Calculated properties

With HSE06, we obtain for an Ag(In) center in bixbyite In2O3 (space group Ia-3) (charge -1, spin 1/2, on the In site with 6 O at a mean 2.19 Å, about C2 symmetry, nucleus: In with 6 O at 2.09 to 2.22 Å, 3.43 Å from the atom with the most spin, mean of 2 alike) (remark: the isotropic part lacks core polarization) a principal ¹¹⁵In hyperfine value (smallest in size) of -17.2 MHz, a principal ¹¹⁵In hyperfine value (middle in size) of -18.0 MHz and a principal ¹¹⁵In hyperfine value (largest in size) of -18.6 MHz.